First-principles data

| compound | case | functional | remark | ΔE_vac on adsorption [eV] | modulus of the adsorbate's Hirshfeld-projected spin magnetic moment [Bohr magnetons] |
|---|---|---|---|---|---|
| atomic S adsorbed on Si(111), with one H on each top Si atom | adsorbate loading of 0.87 per nm² | r2SCAN+rVV10 | at best metastable, as a reacted form is lower in r2SCAN+rVV10; a bond of the surface opens | 0.20 | 0.00 |